{"formula": "bare Ru(0001) surface", "case": "surface Ru atom (bonded to 9 Ru, and to Cl of the adsorbate; level with the adsorbate-free surface's top heavy atom; one of 3 alike) beside reacted SiMe3Cl (split into C3H9Si (on Ru) and Cl (on Ru)), coverage 0.99 per nm²", "xc": "PBEsol ΔSCF on r2SCAN+rVV10 geometries", "remark": "its lab check passed, but had no case like this; other products may be lower", "binding energy Eb of the ruthenium 3d5/2 level with respect to the Fermi energy after calibration to one experimental line [eV]": 279.75, "ruthenium 3d5/2 core-electron binding energy shift (ΔCEBE) from the same level in the substrate [eV]": -0.24}
{"formula": "bare RuAl(110) surface", "case": "surface Ru atom (bonded to 6 Al and 4 Ru, and to O of the adsorbate; 0.1 Å above the adsorbate-free surface's top heavy atom) beside reacted MoO2Cl2 (split into Cl2MoO (on Al and Ru) and O (on Al and Ru)), coverage 1.00 per nm²", "xc": "RPBE ΔSCF on r2SCAN+rVV10 geometries", "remark": "its lab check passed, but had no case like this; its calibration, in a metal, may not carry over; other products may be lower", "binding energy Eb of the ruthenium 3d5/2 level with respect to the Fermi energy after calibration to one experimental line [eV]": 278.74}